Simulation summary

Within r2SCAN+rVV10, tetragonal ordered Hf0.25Zr0.25Ti0.5O2 (space group #89) is found to have a mean electron effective mass of 3.23 m_e.
A thin (110)-oriented layer of Au2InSc (roughly 7 angstroms thick) was studied in DFT (r2SCAN), where its work function equals 4.19 eV.
A 2D sheet of monoclinic MoReS4 (space group #9) (1 monolayer) was studied in rev-vdW-DF2, where its density of states within about 0.2 eV of the Fermi level equals 0.534 states/eV per atom.
hcp Co (space group #194) was studied in DFT (PBE) (remark: doubtful), where its mean Fermi velocity equals 3.341 10⁵ m/s.
Within DFT (PBEsol), a neutral N vacancy (site 1 of 8) in SiGe5N8 (space group Pm) (28-atom cell, from the pure elements) (remark: doubtful: it includes the strain energy of another functional's geometry) is found to have a formation energy of 3.69 eV.
Within DFT (PBE), a calcium substitutional on cesium (Ca_Cs) in rhombohedral CdCsF3 (space group #166) ((111) biaxial strain ε∥ = +3% (ordered-cell indexing), 1 of 8 sublattice sites) (remark: doubtful: the moment doesn't fit the electron count, so bands are partly filled on this k-mesh) is found to have a net spin moment of the cell of 0.614 μB and a largest spin moment on one atom of 0.029 μB.
Within DFT (r2SCAN), the orthorhombic B2GaN3(1 0 0) surface (space group #44) (5.4 Å thick film) is found to have a surface energy of 1.66 J/m2.
Within DFT (r2SCAN), Hf3Ti3C2N4 (space group Cm) is found to have a lattice constant a of 10.41 Å, a lattice constant b of 3.134 Å and a lattice constant c of 8.887 Å.
Within DFT (PBE), a carbon substitutional on nitrogen (C_N) in delta′-NTi2 (space group #141) (1/10 substitution) is found to have a lattice constant a of 4.156 Å, a lattice constant c of 8.887 Å, a mean distance from the doped site to its 6 nearest neighbours of 2.087 Å and a change in volume per atom of 0.601 %.
Within rev-vdW-DF2, the (0 0 1) face of neighborite (F3MgNa) (10.7 Å thick film) is found to have a calculated band gap of 5.90 eV.
Within DFT (LDA), a neutral germanium vacancy defect (Vac_Ge) (next to 1 Ge and 3 Si) in monoclinic ordered Ge0.375Si0.625 (space group #8) (supercell size: 32 atoms) is found to have a mean outward shift of the defect site's first shell of neighbours of -0.270 Å and a largest shift of a host atom of 0.630 Å.
Experiment gives Br2Pd (P21/c) a formation enthalpy of -104.2 kJ/mol, or -0.36 eV/atom (298 K). rhombohedral Br2Pd (space group #166) was studied in MACE-MPA-0 (machine-learned potential) (remark: doubtful: it includes the strain energy of another functional's geometry), where its formation energy equals -0.37 eV/atom.